isolated Rh⁰–Bi⁰ atom pair, most stable electronic state found within the spin-unrestricted approach by scalar-relativistic r2SCAN -> net unpaired electron count at an internuclear distance of 0.4 Å 0.00, net unpaired electron count at an internuclear distance of 0.45 Å 0.00, net unpaired electron count at an internuclear distance of 0.5 Å 2, net unpaired electron count at an internuclear distance of 0.7 Å 2, net unpaired electron count at an internuclear distance of 0.8 Å 2, net unpaired electron count at an internuclear distance of 0.9 Å 2
bromellite (BeO) by HSE -> on-site IFC of Be (softest axis) 16.7 eV/Å², on-site IFC of Be (intermediate axis) 17.8 eV/Å², on-site force constant of Be along the stiffest direction 17.8 eV/Å²
clean Si(111)-2×2 with adatoms, band of the symmetric Si-H stretch of SiH2 bonded to C and Si (one mode per cell) at the reacting site after the step SiH3CH3(g) → SiH2CH3* + H* (at an adatom and the nearest rest atom (bare Si and bare Si)), cell area 1.5 nm² by rev-vdW-DF2 (remark: the product may have lower forms) -> wave number (harmonic) 2101 cm-1
the gas-phase dissociative ionization e⁻ + CoFCl → CoCl⁺ + F + 2 e⁻ by PBE0-D3(BJ)//ωB97X-D3(BJ) (remark: not checked against measurements) -> 0 K thermochemical threshold energy 13.61 eV